First-principles data

Calculations on the reaction PhPO3H2 → PC6H6O3* + H* (PhPO3H2 = phenylphosphonic acid) on a-Al2O3 with a surface OH coverage of 7.2 per nm² (supercell area 1.11 nm², p_gas = 10 Pa) with transition-state theory on r2SCAN+rVV10 (remark: this method missed its lab check on sticking probabilities; includes a surface proton's move; no saddle was found; one patch of a glass that a learned potential made; the slab has a lower form) yield a log10 of the one-way (forward) rate per site in s⁻¹ at 250 °C, with no reverse reaction of 4.3.